Calculated properties

Crystal; Symmetry; System; Functional; Remark; Result
MgZn2Te3(110) surface; C2221, #20; 17.7 Å thin film; AM05; doubtful: it includes the strain energy of another functional's geometry; surface energy 0.4 J/m²
Ca5InGa2; Fmmm, #69; neutral Ca_i, calculated in a cell of 32 atoms; r²SCAN+SOC; -; density of states within about 0.4 eV of the Fermi level 0.648 states/eV per atom
CsMgBi; P4/nmm, #129; -; TM; -; hole mass (harmonic mean over directions) 0.405 m_e
YIr2Si2; Cmme, #67; Ta_Y, 1/6 substitution; LAK; -; density of states within about 0.4 eV of the Fermi level 0.390 states/eV per atom